Calculations on yttrium tungsten oxide (YWO4) (C2/c) with LDA yield a theoretical band-gap energy of 0.0 eV.

Calculations on magnesium lead mercury sulfide (Mg3Pb2HgS6) (P3m1) with r2SCAN+rVV10 yield a theoretical band-gap energy of 1.6 eV.

Calculations on hafnium molybdenum antimonide (Hf2MoSb) (P4/mmm) with WC yield a theoretical band-gap energy of 0.0 eV.

With PBEsol0, we obtain for Sr4SnAs (Cmcm) (remark: doubtful) a theoretical band-gap energy of 0.5 eV.

With evGW@r2SCAN, we obtain for scandium gallium aluminum nitride (Sc2GaAl2N5) (R3m) a theoretical band-gap energy of 2.2 eV.

Calculations on hafnium tantalum tungsten silicide (Hf4TaW3Si4) (I-42m) (under biaxial strain of -2.25% in the (001) plane) with optB88-vdW yield a theoretical band-gap energy of 0.0 eV.

Calculations on Mg2CdZnTe4 (Cm) with HSE06 yield a theoretical band-gap energy of 2.3 eV.

With LDA, we obtain for cadmium tin selenide (Cd3SnSe4) (Pm-3m) a theoretical band-gap energy of 0.0 eV.